Hf2Zr2CN3 [R-3m], under biaxial strain of +3% in the (0001) plane by PET-OMat-S (machine-learned potential) → energy relative to the unstrained cell 29.22 meV/atom, mean in-plane stress, positive in tension 12.65 GPa
CuPt-ordered In0.5Ga0.5Sb [R3m], under biaxial strain of -1.2% in the (0001) plane by PET-OMat-S (machine-learned potential) → energy relative to the unstrained cell 2.666 meV/atom, mean in-plane stress, positive in tension -1.067 GPa